{"compound": "Sc₃PdGa₂", "space_group": "No. 123", "method": "optB88-vdW", "remark": "doubtful: it includes the strain energy of another functional's geometry", "formation energy [eV/atom]": -0.73}
{"compound": "Pd5Al3", "space_group": "Cmmm", "method": "r²SCAN", "resistivity at 300 K [μΩ cm]": 12.1}
{"compound": "cristobalite-type PNO", "space_group": "No. 24", "system": "-1% biaxial strain parallel to (010)", "method": "r²SCAN", "volume [Å³/atom]": 12.1}
{"compound": "tin ditelluride (SnTe₂)", "space_group": "No. 139", "method": "HSE06", "density of states within about 0.2 eV of the Fermi level [states/eV per atom]": 0.566}
{"compound": "GeSn", "space_group": "No. 187", "method": "PBEsol", "volume [Å³/atom]": 28.5}
{"compound": "LuB₂C₂", "space_group": "No. 127", "method": "r²SCAN", "resistivity from phonons at 300 K (in the basal plane) [μΩ cm]": 19.11, "resistivity from phonons at 300 K (along c) [μΩ cm]": 20.17, "electron-phonon coupling constant λ": 0.583, "electrons' mean free path at 300 K [nm]": 8.718}
{"compound": "In₂Ga₂AsSb₃", "space_group": "No. 25", "system": "-2% biaxial strain parallel to (100)", "method": "r²SCAN", "volume [Å³/atom]": 29.6}
{"compound": "Co₃Si", "space_group": "No. 194", "system": "ε_[0001] = +1.2%, uniaxial", "method": "HISS", "volume [Å³/atom]": 9.8}
{"compound": "TiRuNiAl", "space_group": "No. 216", "system": "lattice parameters set to TiFeNiAl values", "method": "OFR2", "density of states within about 0.2 eV of the Fermi level [states/eV per atom]": 0.692, "mean Fermi velocity [10⁵ m/s]": 3.431, "largest spin moment on one atom [μB]": 0.000}
{"compound": "BaHfBi₂", "space_group": "No. 166", "system": "+2% biaxial strain parallel to (0001)", "method": "r²SCAN", "remark": "without LO-TO splitting", "highest zone-center phonon [cm-1]": 119}
{"compound": "YPt2Zn", "space_group": "P4/mmm", "method": "r²SCAN", "density of states within about 0.2 eV of the Fermi level [states/eV per atom]": 0.423, "mean Fermi velocity [10⁵ m/s]": 6.502, "Drude plasma energy (mean over directions) [eV]": 5.920, "Drude plasma energy (in the basal plane) [eV]": 5.072, "Drude plasma energy (along c) [eV]": 7.328, "resistivity times mean free path, ρλ (mean over directions) [10⁻¹⁶ Ω m²]": 11.17}
{"compound": "In₂Ga₃As₂Sb₃", "space_group": "No. 160", "system": "+0.5% biaxial strain parallel to (10-10)", "method": "r²SCAN", "energy relative to the unstrained cell [meV/atom]": 0.381, "mean in-plane stress, positive in tension [GPa]": 0.479}
{"compound": "Sc2TaNbO8", "space_group": "C2", "method": "PBEsol", "shear modulus (Hill average) [GPa]": 62.10, "Young's modulus (Hill average) [GPa]": 165.8, "highest zone-centre vibration of the computed cell [cm⁻¹]": 801.2, "energy of mixing from ScTaO4 and ScNbO4 in the C2/c structure [meV/atom]": 0.142, "Poisson's ratio (Hill average)": 0.335, "longitudinal speed of sound in a polycrystal [km/s]": 6.310}
{"compound": "Zn₂Hg₄Se₅Te", "space_group": "No. 156", "method": "LDA", "remark": "doubtful: it includes the strain energy of another functional's geometry", "formation energy [eV/atom]": -0.26}
{"compound": "In2AlGaTe4", "space_group": "P1", "method": "r²SCAN", "elastic Debye temperature [K]": 160.6}
{"compound": "Sc₂Al₃", "space_group": "No. 83", "method": "HSE06", "bulk modulus [GPa]": 82}